Simulation summary

r2SCAN+rVV10 run on monoclinic Ba₈AgO₂ (C2/c, No. 15) finished: magnetic polarization J = 0.015 T, electron spin polarisation at εF = -18 %
r²SCAN run on monoclinic Na₃PaNp₂N₆ (C2/m, No. 12) finished: magnetic polarization J = 0.25 T
r²SCAN run on tetragonal YWMnSi₂ (I4̄m2, No. 119) finished: magnetic polarization J = 0.35 T, electron spin polarisation at εF = 8 %
r2SCAN+U run on monoclinic CsVP₂O₇ (P2₁/c, No. 14) finished: magnetic polarization J = 0.15 T
r²SCAN run on monoclinic NbV₃W (C2/m, No. 12) finished: magnetic polarization J = 0.031 T, electron spin polarisation at εF = 7 %
r2SCAN+U+rVV10 run on orthorhombic Cr₃(PO₄)₄ (Cccm, No. 66) finished: magnetic polarization J = 0.22 T, electron spin polarisation at εF = 100 %
r2SCAN+U run on BaMoF6 (R-3) finished: magnetic polarization J = 0.16 T
r²SCAN run on tetragonal CrMnFe (I4mm, No. 107) finished: magnetic polarization J = 1.08 T, electron spin polarisation at εF = -16 %
r²SCAN run on rhombohedral MgOsF₆ (R3̄, No. 148) finished: magnetic polarization J = 0.23 T
r2SCAN+U run on monoclinic Tl₅Ce₂F₁₂ (C2/m, No. 12) finished: magnetic polarization J = 0.031 T, electron spin polarisation at εF = 100 %
r²SCAN run on hexagonal Mg₆RuTe₂ (P6̄2m, No. 189) finished: magnetic polarization J = 0.009 T, electron spin polarisation at εF = 18 %
r²SCAN run on monoclinic YMn₉Fe₃ (C2/m, No. 12) finished: magnetic polarization J = 0.073 T, electron spin polarisation at εF = 11 %
r²SCAN run on monoclinic LiCdZn₂F₈ (C2/m, No. 12) finished: magnetic polarization J = 0.081 T, electron spin polarisation at εF = -99 %
r²SCAN run on Cs2Ce4Cu4S9 (C2/m) finished: magnetic polarization J = 0.099 T, electron spin polarisation at εF = 99 %
r²SCAN run on cubic TiFe₄Ir (F4̄3m, No. 216) finished: magnetic polarization J = 1.54 T, electron spin polarisation at εF = -59 %
r²SCAN run on apatite-type Eu₅(PO₄)₃Cl finished: magnetic polarization J = 1.35 T
r2SCAN+U run on cubic K₄MgPu₃O₁₂ (Im3̄m, No. 229) finished: magnetic polarization J = 0.24 T
r2SCAN+U run on monoclinic Ba₁₂V₄O₁₉ (C2/m, No. 12) finished: magnetic polarization J = 0.11 T, electron spin polarisation at εF = 100 %
r²SCAN run on monoclinic K₃CrPu₂S₆ (C2/m, No. 12) finished: magnetic polarization J = 0.50 T
r²SCAN run on VRuRh (P3m1) finished: magnetic polarization J = 0.019 T, electron spin polarisation at εF = 11 %
r2SCAN+U+rVV10 run on triclinic CrSb₂F₁₂ (P1̄, No. 2) finished: magnetic polarization J = 0.24 T
r²SCAN run on BaYPuO6 (P-31c) finished: magnetic polarization J = 0.074 T
r2SCAN+rVV10 run on rhombohedral CsUSeS (R3m, No. 160) finished: magnetic polarization J = 0.28 T, electron spin polarisation at εF = 100 %
r²SCAN run on orthorhombic YFe₁₀Si₂ (Immm, No. 71) finished: magnetic polarization J = 1.68 T, electron spin polarisation at εF = -32 % [measured: YFe10Si2 (ThMn12 type, I4/mmm): saturation moment per atom 1.082 μB (77 K)]